DFT results

bond-order (force field) predicts that ordered Cd0.5Zn0.5Te [P3m1] (-2.4% biaxial strain in the (0001) plane) has a strain energy of 7.345 meV per atom and a mean in-plane stress (negative in compression) of -1.728 GPa.

PBEsol gives monoclinic LiVO3 (+1.5% uniaxial strain along [001]) a strain energy of 0.618 meV per atom and an axial stress under uniaxial loading (tensile positive) of 1.264 GPa.

PET-OMat-S (machine-learned potential) predicts that Fe2Co5 [I4/mmm] (-0.5% biaxial strain in the (001) plane) has a strain energy of 0.268 meV per atom and a mean in-plane stress (negative in compression) of -0.831 GPa.

PBEsol predicts that SnGeSi2O8 [C2] (+1.5% biaxial strain in the (001) plane) (remark: doubtful: it includes the strain energy of another functional's geometry) has a strain energy of 2.435 meV per atom.

MACE-MPA-0 (machine-learned potential) predicts that ordered Sn0.5Si0.5O2 [C2/m] (-2% biaxial strain in the (100) plane) has a strain energy of 3.050 meV per atom and a mean in-plane stress (negative in compression) of -1.204 GPa.

PBEsol gives a 2D sheet of WS2 (+4% biaxial strain in its plane) a strain energy of 48.12 meV per atom and a mean in-plane 2D stress (positive = tensile) of 6.385 N/m.

PBE gives ZrSiC2 [Cm] (-3% uniaxial strain along [001]) a strain energy of 11.50 meV per atom and an axial stress under uniaxial loading (tensile positive) of -9.884 GPa.

MACE-MPA-0 (machine-learned potential) predicts that Hf6ZrTaN8 [Fmm2] (+3% biaxial strain in the (100) plane, other dimensions held) has a strain energy of 38.86 meV per atom and a mean in-plane stress (negative in compression) of 16.59 GPa.

PET-OMAD-S+D3(BJ) (machine-learned potential) predicts that defect chalcopyrite ZnGa2S4 [I-4] (-1% biaxial strain in the (001) plane) has a strain energy of 0.872 meV per atom and a mean in-plane stress (negative in compression) of -0.746 GPa.

PET-OMat-S (machine-learned potential) predicts that ZrMo2O8 [C2/c] (+3% biaxial strain in the (010) plane, other dimensions held) has a strain energy of 17.75 meV per atom and a mean in-plane stress (negative in compression) of 6.593 GPa.

MACE-MPA-0+D3(BJ) (machine-learned potential) predicts that 2H-GaSb (-1% uniaxial strain along [0001]) has a strain energy of 0.941 meV per atom and an axial stress under uniaxial loading (tensile positive) of -1.068 GPa.

MACE-MPA-0+D3(BJ) (machine-learned potential) gives LaYAl2O6 [R32] (+3.6% shear strain between [1-100] and [0001]) a strain energy of 3.489 meV per atom and a τ_shear of 3.518 GPa.

PBEsol predicts that a 2D sheet of TiSn2S3Se3 (-0.5% uniaxial strain along a shortest lattice vector) has a strain energy of 0.204 meV per atom and a 2D uniaxial stress σ (positive in tension) of -0.281 N/m.

HSE06 predicts that a sheet of C (-1% biaxial strain in its plane) (remark: doubtful: it includes the strain energy of another functional's geometry) has a strain energy of 4.902 meV per atom.

r2SCAN gives a 2D sheet of MoTe4Br (+2% uniaxial strain in its plane, at right angles to a shortest lattice vector) a strain energy of 0.494 meV per atom and a 2D uniaxial stress σ (positive in tension) of 0.226 N/m.

CHGNet 0.3.0+D3(BJ) (machine-learned potential) gives YIn2Al2N5 [Cm] (-1% uniaxial strain along [010]) a strain energy of 0.364 meV per atom and an axial stress under uniaxial loading (tensile positive) of -0.954 GPa.

GFN1-xTB (tight binding) predicts that ordered AlAs0.25P0.75 [P-43m] (+1.5% biaxial strain in the (111) plane, other dimensions held) has a strain energy of 4.822 meV per atom and a mean in-plane stress (negative in compression) of 2.261 GPa.

PBE predicts that TiMo5 [P4/mmm] (+2% uniaxial strain along [100]) has a strain energy of 5.555 meV per atom and an axial stress under uniaxial loading (tensile positive) of 5.982 GPa.

SevenNet-0 (machine-learned potential) gives IrIn6Si2O8 [Fm-3m] (-1.2% biaxial strain in the (001) plane) a strain energy of 1.396 meV per atom and a mean in-plane stress (negative in compression) of -1.163 GPa.

PBE gives ZnCdSn2O6 [R3] (+1.2% uniaxial strain along [0001]) a strain energy of 0.534 meV per atom and an axial stress under uniaxial loading (tensile positive) of 1.539 GPa.

PET-OMAD-S (machine-learned potential) predicts that ordered Zr0.5Ti0.5Si2 [F222] (+1.6% biaxial strain in the (001) plane) has a strain energy of 6.009 meV per atom and a mean in-plane stress (negative in compression) of 3.876 GPa.

PBE gives CdHgSTe [P3m1] (-0.5% uniaxial strain along [0001]) a strain energy of 0.172 meV per atom and an axial stress under uniaxial loading (tensile positive) of -0.294 GPa.

PBE gives a 2D sheet of ordered PtS0.5Se1.5 (+2.4% biaxial strain in its plane) a strain energy of 13.09 meV per atom and a mean in-plane 2D stress (positive = tensile) of 2.135 N/m.

SevenNet-0 (machine-learned potential) predicts that InGaAl2N4 [Pm] (+2.25% biaxial strain in the (010) plane) has a strain energy of 12.72 meV per atom and a mean in-plane stress (negative in compression) of 7.337 GPa.